Computed values

r2SCAN+D4 gives Ga2B2N2SbAs (Cm, #8) (remark: doubtful: it includes the strain energy of another functional's geometry) a mixing enthalpy with respect to P3m1 GaBNSb and P3m1 GaBNAs of 22.95 meV/atom.